| Formula | Space group | System | Functional | Remark | Axial ⁹¹Zr hyperfine coupling b (A∥ = a + 2b) [MHz] |
|---|---|---|---|---|---|
| monoclinic zirconium dioxide | P21/c, #14 | complex of aluminum incorporated on the zirconium sublattice and tantalum incorporated on the zirconium sublattice (Al_Zr–Ta_Zr), charge -1, spin 1/2, about C1 symmetry, nucleus: Zr with 7 O at 2.06 to 2.34 Å, 3.24 Å from the atom with the most spin | PBEsol on HSE06 geometries | hardly checked against measurements for such a metal; the isotropic part lacks core polarization | 3.44 |